DFT results

4H-SiC, substitutional Mg impurity at the Si site paired with a native C interstitial, 4H polytype, charge -1, spin 1/2, on the quasi-cubic site of Si, about Cs symmetry, nucleus: C with 1 C at 1.27 Å, 2 Si at 1.79 to 1.95 Å and 1 Mg at 2.22 Å, part of the defect and with the most spin, mean of 2 alike; HSE06 hybrid DFT; isotropic ¹³C hyperfine coupling constant: 86.2 MHz; dipolar ¹³C hyperfine coupling constant T (A∥ = a$_{iso}$ + 2T): 28.0 MHz; atomic spin population (Voronoi partitioning): 0.283 electrons; s-projected spin magnetization within the atom's PAW sphere: 0.015 electrons; PAW-sphere p spin population of the atom: 0.139 electrons
diamond (C), Cr substitutional, charge -1, spin 1/2, about D2d symmetry, nucleus: C with 3 C at 1.50 Å and 1 Cr at 1.78 Å, 1.78 Å from the atom with the most spin, mean of 4 alike; DD-PBE0 on HSE06 geometries; isotropic ¹³C hyperfine coupling constant: -16.3 MHz; dipolar ¹³C hyperfine coupling constant T (A∥ = a$_{iso}$ + 2T): 0.64 MHz; atomic spin population (Voronoi partitioning): -0.005 electrons
alpha-Al2O3 (space group R-3c), C on O's site next to C on O's site, charge 0, spin 1, about C1 symmetry, nucleus: C with 1 C at 1.43 Å and 3 Al at 1.97 to 2.05 Å, part of the defect, 1.43 Å from the atom with the most spin; r2SCAN on HSE06 geometries (remark: in a test radical the isotropic part was over 25% off the all-electron value); isotropic ¹³C hyperfine coupling constant: 19.2 MHz; dipolar ¹³C hyperfine coupling constant T (A∥ = a$_{iso}$ + 2T): -15.0 MHz
ordered Hf$_{0.5}$Zr$_{0.5}$O$_{2}$ (space group Pc), substitutional C impurity at the O site paired with a substitutional La impurity at the Zr site, polar orthorhombic phase, Hf and Zr in alternate (001) planes, charge 0, spin 1/2, on the O site with 1 Hf and 2 Zr at a mean 2.11 Å, about C1 symmetry, nucleus: C with 1 O at 1.44 Å, 1 Hf at 2.16 Å, 2 Zr at 2.18 to 2.88 Å and 1 La at 2.53 Å, part of the defect and with the most spin; DD-PBE0 on HSE06 geometries; isotropic ¹³C hyperfine coupling constant: 60.4 MHz; dipolar ¹³C hyperfine coupling constant T (A∥ = a$_{iso}$ + 2T): 61.7 MHz; atomic spin population (Voronoi partitioning): 0.678 electrons
wurtzite AlN (space group P63mc), C on N's site next to Ga on Al's site, charge 0, spin 1/2, about C1 symmetry, nucleus: C with 1 Ga at 1.93 Å and 3 Al at 1.94 to 2.04 Å, part of the defect and with the most spin; PBEsol on HSE06 geometries; isotropic ¹³C hyperfine coupling constant: 27.9 MHz; dipolar ¹³C hyperfine coupling constant T (A∥ = a$_{iso}$ + 2T): 47.5 MHz; atomic spin population (Voronoi partitioning): 0.527 electrons
β-Ga$_{2}$O$_{3}$, substitutional C impurity at the O site paired with a substitutional S impurity at the O site, charge +1, spin 1/2, on the O site with 3 Ga at a mean 1.91 Å and the O site with 3 Ga at a mean 1.91 Å, about C1 symmetry, nucleus: C with 1 S at 1.75 Å and 2 Ga at 1.94 to 2.02 Å, part of the defect and with the most spin; DD-PBE0 on HSE06 geometries (remark: this charge is never the stable one); isotropic ¹³C hyperfine coupling constant: 81.8 MHz; dipolar ¹³C hyperfine coupling constant T (A∥ = a$_{iso}$ + 2T): 60.6 MHz; atomic spin population (Voronoi partitioning): 0.659 electrons